With PBEsol+DMFT, we obtain for BiIn2Cu2Co2Sb in Pm, no. 6 a largest screened d-shell local moment in the paramagnetic phase of 0.343 μB, a largest instantaneous d-shell moment m_inst of 1.418 μB and a quasiparticle mass enhancement of 1.504.
Calculations on SrMn2SiGe in Cmcm with PBEsol+DMFT yield a largest screened d-shell local moment in the paramagnetic phase of 3.365 μB and a largest instantaneous d-shell moment m_inst of 3.547 μB.
With PBEsol+DMFT, we obtain for Nb3Ge2 in P4/mbm, no. 127 a largest screened d-shell local moment in the paramagnetic phase of 0.121 μB, a largest instantaneous d-shell moment m_inst of 1.733 μB and a quasiparticle mass enhancement of 1.106.
Calculations on Ag3NbSe2Te2 in Cmm2 with PBEsol+DMFT yield a largest screened d-shell local moment in the paramagnetic phase of 0.000 μB and a largest instantaneous d-shell moment m_inst of 1.700 μB.
Calculations on a thin film exposing the (101) face of Ag2RhMg3 (ca. 9 Å thick, in the ordered crystal's own setting, outermost Ag sites occupied by Au) with PBEsol+DMFT yield a largest screened d-shell local moment in the paramagnetic phase of 0.055 μB, a largest instantaneous d-shell moment m_inst of 0.944 μB and a quasiparticle mass enhancement of 1.040.
Calculations on CsVF3 in Pm-3m with PBEsol+DMFT yield a largest screened d-shell local moment in the paramagnetic phase of 2.970 μB and a largest instantaneous d-shell moment m_inst of 3.003 μB.
With PBEsol+DMFT, we obtain for Co8Nb2TaTi in P-4m2, no. 115 a largest screened d-shell local moment in the paramagnetic phase of 0.299 μB and a largest instantaneous d-shell moment m_inst of 1.762 μB.
Calculations on a Nb(Ti) center in Co4IrTi in F-43m, no. 216 (dopant: Nb, 25%) with PBEsol+DMFT yield a largest screened d-shell local moment in the paramagnetic phase of 0.607 μB and a largest instantaneous d-shell moment m_inst of 1.738 μB.